Simulation summary

ordered Mg0.75Zn0.25S [Pmn21, orthorhombic] / r2SCAN+rVV10 / net magnetic moment: 0.00 μB/atom
CsNaCdS2 [I-4m2, tetragonal] / HSE06 hybrid DFT / theoretical least direct gap: 2.72 eV
Lu3Ni6Si2 [Im-3m, cubic] / PBEsol+DMFT at 600 K with a fixed double counting, paramagnetic / paramagnet's gap by DMFT: 0.0 eV / mass enhancement by DMFT: 1.20 / electronic heat capacity coefficient γ by DMFT, per formula unit: 12.0 mJ/(mol K²) / largest instantaneous local moment along one axis by DMFT: 1.01 μB / paramagnet's largest lasting local moment along one axis by DMFT: 0.06 μB
Ba5La3Se8 [R-3m, rhombohedral] / r2SCAN meta-GGA / density: 5.47 g/cm³ / energy above competing phases: 36 meV/atom / cohesive energy: 4.94 eV/atom / states at Fermi level: 0.40 per eV per atom